{"compound": "platinum", "space_group": "Fm-3m, No. 225", "system": "interstitial helium (He_{i}) diffusion", "method": "PBEsol + harmonic transition-state theory on rescaled r2SCAN geometries and vibrations", "remark": "not checked against measurements; run without spin, though r2SCAN would give the crystal moments; in at least one functional the barrier is too small to resolve; rough, as the barrier is comparable to kT; most of the impurity would be trapped at vacancies, so a measured diffusivity would be lower", "log₁₀[D(100 °C)/(m² s⁻¹)]": -7.0, "log₁₀[D(400 °C)/(m² s⁻¹)]": -6.9, "log₁₀[D(800 °C)/(m² s⁻¹)]": -6.9, "diffusion activation energy Q (from the slope of the Arrhenius plot at 400 °C) [eV]": 0.01, "log₁₀ of the diffusivity prefactor in m²/s at 400 °C": -6.9}
{"compound": "bare Ru(0001)", "system": "C atom (in C5O5W; bonded to O and W, and to 2 Ru of the surface) of the adsorbed product of the step W(CO)6 → W(CO)5* + CO*, coverage 0.99 per nm²", "method": "r2SCAN ΔSCF on r2SCAN+rVV10 geometries", "remark": "its lab check passed, but had no case like this; the product may have lower forms", "C 1s BE (vs. EF, one-point calibration to experiment) [eV]": 285.41}
{"compound": "hexagonal La2O3", "space_group": "P-3m1", "system": "C on La's site, net spin 0 μB at charge +1 and 1 μB at charge 0", "method": "HISS", "remark": "one charge is never the lowest (negative U); from an extrapolated curve; such values missed their lab check", "lattice relaxation energy in charge state 0, starting from the relaxed structure of charge state +1 [eV]": 1.16, "mean number of phonons emitted (Huang–Rhys factor) on relaxing in charge state 0 from the charge +1 geometry": 39}
{"compound": "perovskite-type BaTiO3 in which strontium replaces 1 of the barium atoms and hafnium replaces 1 of the titanium atoms in 8 formula units", "system": "one SQS supercell relaxed to zero stress, R3m symmetry, apc ≤ bpc ≤ cpc, monodomain, fixed-strain response at T = 0 K", "method": "r2SCAN+rVV10 with PBEsol's Born charges and ε∞", "remark": "this method missed its lab check; the cell is polar, so this may be a frozen ferroelectric's response", "avg. static dielectric constant κ": 43.7, "zero-frequency relative permittivity along a": 43.7, "static dielectric tensor component εbb": 43.7, "static dielectric constant along c": 43.7}
{"compound": "monoclinic hafnia", "system": "calcium–vacancy defect pair (Ca_{Hf}–V_{O}), O sublattice position coordinated by 3 Hf atoms, mean separation 2.08 Å, total spin magnetization 0 μB (charge state 0), 1 μB (charge state -1), metastable state of the -1 defect", "method": "DD-r2SCAN", "remark": "from an extrapolated curve; such barriers missed their lab check, and real ones can be far lower", "classical thermal barrier for electron capture from the 1D configuration-coordinate model, starting charge state 0 [eV]": 0.03}
{"compound": "a-SiO2 bearing 4.1 Si–CH3 groups per nm²", "system": "one impact of a neutral 35 eV Ar atom, incident along the normal, on a line that passes 0.98 Å from H 1.2 Å above the top and 1.54 Å from H 1.4 Å above the top, slab at 0 K, at the moment of the greatest force on the projectile", "method": "PBEsol on r2SCAN geometries", "remark": "not checked against measurements; one trajectory, not a mean; a learned potential made the glass", "P.E. w.r.t. the resting slab and a non-interacting projectile [eV]": 10.27}
{"compound": "amorphous Si3N4 with 4.3 NH2 and 4.3 NH per nm²", "system": "reaction NH2* + H2O2 → OOH* + NH3 (surface group's replacement), simulation cell of area 1.16 nm²", "method": "HSE06-D3(BJ)//r2SCAN+rVV10", "remark": "one patch of a glass that a learned potential made", "calculated thin-slab band gap including surface states before the reaction [eV]": 4.34, "highest occupied orbital energy E_HOMO of the unreacted slab (vacuum level at zero) [eV]": -5.17, "E_LUMO − E_vac of the slab before reaction [eV]": -0.83}
{"compound": "normal spinel magnesium aluminum oxide", "system": "cadmium at the aluminum position", "method": "hybrid DFT (HSE06)", "remark": "a lower state may be missing; not checked against measurements", "zero-phonon energy for electron capture at a centre of charge 0 [eV]": 5.60, "lattice relaxation energy for electron capture by the 0 charge state [eV]": 0.93, "mean phonon energy ħω for electron capture at q = 0 [meV]": 78, "lower limit on the Huang–Rhys factor for electron capture by a center of charge 0": 11.9, "classical electron capture barrier ΔEb (initial charge 0) [eV]": 5.87, "emission maximum assuming radiative electron capture by a center of charge 0 [eV]": 4.67}
{"compound": "corundum (aluminum oxide)", "system": "silicon–zinc defect pair (Si_{Al}–Zn_{Al}), charge -1, spin 1/2, about C1 symmetry, nucleus: O with 1 Si at 1.74 Å and 3 Al at 1.88 to 2.09 Å, 1.74 Å from the atom with the most spin", "method": "hybrid DFT (HSE06)", "remark": "this charge is never the stable one; the sign means little, as η is near 1", "oxygen-17 quadrupole coupling constant (QCC) [MHz]": -2.87, "EFG asymmetry parameter η": 0.99}
{"compound": "W-site Bi in amorphous W39Si23N38", "system": "average over sites", "method": "PBEsol on r2SCAN geometries", "remark": "not checked against measurements; a learned potential made the glass; some hops differ from the host atom's; only 2 sites gave a value; sites were chosen for an easy hop of the host's atom", "solute–vacancy binding energy for an adjacent W vacancy (positive = attraction) [eV]": 1.66, "vacancy-hop activation energy relative to W self-diffusion (migration barrier difference minus binding energy) [eV]": -1.49}
{"compound": "substitutionally Sb-doped Zn2SnO4 (P4122) (6.25% of Zn sites, 1.5×10²¹ cm⁻³)", "system": "r2SCAN cell dimensions of the dopant-free crystal, periodic neutral dopants on 4-coordinate sites with O ligands, local point group 2, spin-orbit effects excluded", "method": "TASK on r2SCAN geometries", "remark": "the same calculation in HSE06 missed its lab check", "increase in the optical gap ΔEg,opt (undoped host, rigid bands, equal electron density) [eV]": 1.284, "rigid-band conductivity effective mass of the pure host at the same free-electron density [m0]": 0.487, "unscreened plasma energy of the undoped host in the rigid-band approximation at the same electron concentration [eV]": 2.09}
{"compound": "cubic boron nitride", "system": "oxygen–silicon defect pair (O_{N}–Si_{B}), charge-state-specific ground-state geometry", "method": "DFT (r2SCAN)", "remark": "the pair may not be bound; not checked against measurements", "relaxation volume ΔV_rel of the +2 charge state, Fermi energy at the valence band edge [Å3]": 7.9, "relaxation volume (charge state +2, electron reservoir at the CBM) [Å3]": 9.0, "slope of defect formation energy vs. (001) biaxial tensile strain, charge state +2, Fermi level at VBM [meV/%]": -305, "dE_f/dε for uniaxial stress ∥ [110] (ε > 0 in tension, q = +2, EF = E_VBM, min. over orientations) [meV/%]": -168, "upper limit over orientations of the formation energy vs. tensile strain slope, uniaxial stress along [110], charge +2, Fermi energy at the valence band edge [meV/%]": -139}